- bond scission of adsorbed CoH(PF3)2 that gives CoH(PF3)* and PF3* on the Si-terminated (111) surface of CoSi2: r2SCAN+rVV10//rev-vdW-DF2 (remark: this method puts whole depositions too far uphill) reaction energy (each species adsorbed separately) -0.96 eV
- isolated system of one neutral nitrogen atom and one neutral bromine atom, lowest electronic state found, the interaction energy over the bare nuclei's repulsion: scalar-relativistic r2SCAN (remark: not checked against measurements) screening function (0.4 Å apart) 0.112, screening function (0.45 Å apart) 0.0909, screening function (0.5 Å apart) 0.0745, screening function (0.6 Å apart) 0.0519, screening function (0.7 Å apart) 0.0370, screening function (0.8 Å apart) 0.0257
- amorphous InGaZnO_x (In/Ga/Zn molar ratio 3/2/1), O atom (bonded to 1 In and 2 Ga; 3.62 Å from the defect) at an O vacancy holding two H (charge +2; as one H on metal and a hydroxyl; the missing O was bonded to 2 In and 1 Zn; nearest metals In at 1.9 Å, Zn at 2.3 Å, In at 2.6 Å, Ga at 2.9 Å and Ga at 3.3 Å): LAK on r2SCAN geometries (remark: such values missed their lab check; a learned potential made the glass) quadrupole coupling C_Q of ¹⁷O 5.08 MHz
- gaseous Ru(allyl)2(CO)2⁺, doublet, cation of: bis(allyl)dicarbonylruthenium: ωB97X-D3(BJ) Hirshfeld charge on the Ru atom 0.42 e, least positive Hirshfeld charge on one allyl ligand 0.20 e, most positive Hirshfeld charge on one allyl ligand 0.22 e, least positive Hirshfeld charge on one carbonyl ligand 0.08 e, most positive Hirshfeld charge on one carbonyl ligand 0.09 e, Hirshfeld spin population on the Ru atom 0.60
- silicon (100) surface (2×1) whose dimers each carry one hydrogen atom and one OH group, with all the groups on the same side of the row, F atom (in C4F5; bonded to C; F-C 1.36 Å) of reacted hexafluorobutadiene (split into C4F5 (on Si) and F (on Si)), coverage 0.85 per nm²: r2SCAN on r2SCAN+rVV10 geometries (remark: other products may be lower) Bader charge of F (ground state) -0.67 e, Bader charge of F (with the core hole, counting its charge) 0.04 e, adsorbate's gain of Bader electrons with the core hole (which overstates the charge transfer) 0.14
- initially bare α-quartz SiO2(0001), closed by siloxane bridges, after adsorbing 0.7 HBr per nm², 1.44 nm² cell: RPBE//r2SCAN+rVV10 (remark: a rebuilt layer, which a real surface needn't reach) shift of the vacuum level from the unmodified surface (against the potential deep in the slab) -0.15 eV
- amorphous InGaZnO_x (In/Ga/Zn molar ratio 4/1/1), In atom (bonded to 5 O; 2.65 Å from the defect) at interstitial H (charge +1; as a hydroxyl; nearest metals Zn at 2.5 Å, In at 2.6 Å, Ga at 2.6 Å, In at 2.7 Å and In at 3.0 Å): HSE06 on r2SCAN geometries (remark: such values missed their lab check, which had only other elements; a learned potential made the glass) quadrupole coupling C_Q of ¹¹⁵In -382 MHz
- AbA BcB-stacked parallel heterobilayer of WS2 atop MoS2, sites lettered from the bottom, anions in capitals, strained to a common lattice, in an applied vertical field D/ε0, positive upward, atoms held fixed, steps are vacuum above minus below, without the applied field's own drop: rev-vdW-DF2 (remark: not checked against measurements) electrostatic potential step at -2 V/nm -2106.5 mV, electrostatic potential step at -1 V/nm -1066.0 mV, electrostatic potential step at -0.4 V/nm -441.7 mV, electrostatic potential step at 0 V/nm -25.6 mV, electrostatic potential step at 0.4 V/nm 390.6 mV, electrostatic potential step at 1 V/nm 1015.0 mV
- an antiparallel bilayer of GaS on H-MoTe2 in AbA CbbC stacking, sites lettered from the bottom, anions in capitals, strained to a common lattice: optB86b-vdW (remark: not checked against measurements; sensitive to the choice of valence shells) energy relative to AbA BaaB stacking 12.37 meV per unit cell, interlayer spacing between the facing atomic planes 3.349 Å
- cubic ScAl (Pm-3m, No. 221), Sc vacancy (V_{Sc}): GGA-PBEsol (remark: the same calculation in r2SCAN missed its lab check on diffusion in compounds) migration barrier 1.60 eV, activation energy of diffusion, formation plus migration (stoichiometric crystal at 300 °C) 2.37 eV
- amorphous form of InGaZnO4, Zn atom (bonded to 4 O; 3.19 Å from the defect) at an O vacancy (charge +2; the missing O was bonded to 1 In, 1 Ga and 1 Zn; nearest metals Zn at 2.3 Å, In at 2.6 Å, Ga at 2.7 Å, Zn at 3.2 Å and In at 3.4 Å): r²SCAN (remark: such values missed their lab check; a learned potential made the glass; the sign means little, as η is near 1) quadrupole coupling C_Q of ⁶⁷Zn 23.5 MHz, field-gradient asymmetry η 0.96
- amorphous InGaZnO_x (In/Ga/Zn molar ratio 3/1/1), O atom (bonded to 3 In and 1 Zn; 2.77 Å from the defect) at an O vacancy holding one H (charge -1; as H on metal; the missing O was bonded to 3 In; nearest metals In at 1.8 Å, In at 2.0 Å, In at 2.5 Å, Zn at 2.6 Å and In at 3.6 Å): HSE06 on r2SCAN geometries (remark: such values missed their lab check; a learned potential made the glass; metals trap two of the electrons, and in HSE06 such forms are almost never as stable as charge +1) quadrupole coupling C_Q of ¹⁷O 2.55 MHz
- bare Mo(110), ordered monolayer of the phosphonic acid C4H11O3P (R-PO(OH)2 → RPO3* + H2, R = butyl), 4.77 molecules per nm², 1 per cell: rev-vdW-DF2 (remark: this kind of calculation missed its lab check; such changes were mostly too negative) change in work function on coating -1.33 eV
- HI adsorbate on a tetragonal MoSi2(112) slab with Si termination and a pre-existing Si adlayer of 7.3 atoms/nm², 1.24 nm² cell: r2SCAN+rVV10//rev-vdW-DF2 (remark: the same calculation in rev-vdW-DF2 missed its lab check on clean surfaces; an adsorbed state may be short-lived; the search may have missed a lower arrangement of the layer) adsorption energy (negative if bound) -0.47 eV
- unsupported 2-cation-layer ZrO2 (101) slab cleaved from the tetragonal P42/nmc phase, indexed on a 3.6 × 3.6 × 5.2 Å cell, with 4 × (O replaced by 2 F) on each face per 45 Å² cell: LDA on r2SCAN+rVV10 geometries (remark: not checked against measurements) energy of the crystal that it was cut from relative to the bulk monoclinic (P21/c) phase 54.7 meV per cation
- tetragonal CoBe12 (I4/mmm, No. 139), r2SCAN structure: LAK + Boltzmann transport with a constant mean free path (remark: not checked against measurements) transverse orbital magnetoresistance Δρ/ρ (averaged over three axes, with field times mean free path at 100 T nm) 0.88 %, transverse orbital magnetoresistance Δρ/ρ (averaged over three axes, with field times mean free path at 1000 T nm) 25 %, longitudinal orbital magnetoresistance Δρ/ρ (averaged over three axes, with field times mean free path at 100 T nm) 0.31 %, longitudinal orbital magnetoresistance Δρ/ρ (averaged over three axes, with field times mean free path at 1000 T nm) 4.2 %
- gas-phase reaction Ge(OMe)4 + HF → GeF(OMe)3 + MeOH: PBE0-D3(BJ) magnitude of the transition state's imaginary frequency 394 cm-1, F-H distance in the transition state (breaking bond) 1.247 Å, Ge-O distance in the transition state (breaking bond) 1.894 Å, O-H distance in the transition state (forming bond) 1.106 Å, Ge-F distance in the transition state (forming bond) 2.165 Å
- zirconium in place of an ruthenium atom in amorphous Ru50Ta50, mean over sites: r²SCAN (remark: a learned potential made the glass) Bader charge of Zr 1.25 e, Bader volume of Zr 13.1 Å³, magnetic moment of Zr 0.0 μB, distance from Zr to its nearest atom 2.58 Å
- hydroxylated monoclinic HfO2 (-111) facet with 2.3 terminal OH and 2.3 μ-OH groups per nm², C atom (bonded to H, 2 C and Ru; one of 5 alike) of intact adsorbed (2,4-dimethylpentadienyl)(ethylcyclopentadienyl)ruthenium, coverage 0.76 per nm²: r2SCAN on r2SCAN+rVV10 geometries Bader charge of C (ground state) -0.16 e, Bader charge of C (with the core hole, counting its charge) -1.22 e, adsorbate's gain of Bader electrons with the core hole (which overstates the charge transfer) 0.09, range of the initial-state C 1s shifts over the like atoms (highest less lowest) 0.22 eV
- aqueous cleavage of the Si-Si bond of SiF-Si at a corner of a ten-atom cage cut from silicon and capped with H, as on a (111) face (a cluster model of silicon) by water, 3 further explicit waters, in pure water, an alternative to the lowest path found, associative path: PBE0-D3(BJ)/SMD//B3LYP-D4 (remark: this method missed its lab check; rough, as a constrained structure stands in for a saddle) Gibbs energy barrier at 25 °C (largest rise from the reactants or any minimum reached first) 114.6 kJ/mol
- a 5-layer stack of BN in Ab Ca Ab Bc Cb stacking, sites lettered from the bottom, anions in capitals: r2SCAN+rVV10 (remark: not checked against measurements) valence band maximum relative to the vacuum above (at 0.95 of the way from Γ to K) -5.890 eV, share of the valence band maximum on layer 1 from the bottom 14 %, share of the valence band maximum on layer 2 from the bottom 78 %, share of the valence band maximum on layer 3 from the bottom 7 %, share of the valence band maximum on layer 4 from the bottom 0.00 %, share of the valence band maximum on layer 5 from the bottom 0.00 %
- H⁻ production by DEA to gas-phase SbH2F with SbHF as the neutral fragment: PBE0-D3(BJ)//ωB97X-D3(BJ) (remark: not checked against measurements) thermochemical threshold energy at 0 K 2.07 eV
- 2H-MoS2 (P63/mmc), Cl on S's site: r2SCAN+rVV10 Bader charge of the Cl atom (defect charge +1) -0.49 e, Bader charge of the Cl atom (defect charge 0) -0.54 e
- wurtzite ZnO (P63mc), As on O's site: HSE (remark: a further charge may be stable; not checked against measurements) highest stable charge 3 e, lowest stable charge -1 e
- Pca2₁ ZrO2 with 6.25% Ti on the cation sites, (111) film at -2% biaxial strain, one quasi-random Zr30Ti2O64 cell, single domain, axis 1 the long one and 3 along the polarization as counted from fluorite: r²SCAN (remark: not checked against measurements) piezoelectric constant d33,f of a clamped film (along its normal) -3.44 pm/V
- trigonal Pt2Al3 (P-3m1, No. 164), randomly distributed Al vacancies, 6.0 per 100 lattice sites, or 10% of the Al sites: GGA-PBEsol root-mean-square displacement of the atoms from their lattice sites 0.10 Å, largest principal strain against the perfect crystal at equal volume (in any cell, uncertain by up to 2 points) 1.1 %
- reaction CH3C(C)CHC(CH3)CH2O* + O* → CH3C(C)CHC(CH3)CHO* + OH* on the Ru(0001) surface: RPBE//rev-vdW-DF2 (remark: not checked against measurements) reaction energy (each species adsorbed separately) 0.38 eV
- gaseous Mo(OAc)2, name: bis(acetato)molybdenum: PBE0-D3(BJ)//ωB97X-D3(BJ) (remark: not checked against measurements; a ground state's spin is unsure) adiabatic electron affinity 0.33 eV, anion vertical detachment energy 2.37 eV
- orthorhombic TiSi2 (Fddd, No. 70), Ag solute, rich limits set by the pure elements or spontaneous vacancies, ignoring other compounds: r²SCAN (remark: not checked against measurements) equilibrium activation energy of diffusion as an interstitial, from its most stable site (Ti-rich) 3.19 eV, equilibrium activation energy of diffusion as an interstitial, from its most stable site (Si-rich) 2.66 eV
- isolated system of one neutral nitrogen atom and one neutral xenon atom, lowest electronic state found, relative to the separate atoms: scalar-relativistic CCSD(T) (remark: not checked against measurements) interaction energy (3 Å apart) 0.121 eV, interaction energy (3.25 Å apart) 0.044 eV
- O-covered Ir(111) (0.25 ML, fcc sites, 2×2), F atom (bonded to N; one of 3 alike) of intact adsorbed NF3, coverage 0.98 per nm²: r2SCAN ΔSCF on r2SCAN+rVV10 geometries (remark: not checked against measurements; at best metastable, as a reacted form is lower) core-level F 1s binding-energy shift (relative to F bonded to N in gaseous NF3, after adding the adsorbate-free surface's work function) -3.20 eV, initial-state part of the F 1s shift (relative to F bonded to N in gaseous NF3, after adding the adsorbate-free surface's work function) 0.94 eV, final-state (screening) part of the F 1s shift (relative to F bonded to N in gaseous NF3, after adding the adsorbate-free surface's work function) -4.14 eV
- gas-phase dissociative ionization e⁻ + SnCl3(StBu) → SnCl3 + StBu⁺ (rearranged) + 2 e⁻: ωB97M-V//ωB97X-D3(BJ) (remark: not checked against measurements) thermochemical threshold energy at 0 K 9.16 eV